First-principles data

WRh3 (Pmmn), (100) slab, 6.5 Å thin film; r2SCAN+SOC; computed band gap: 0.0 eV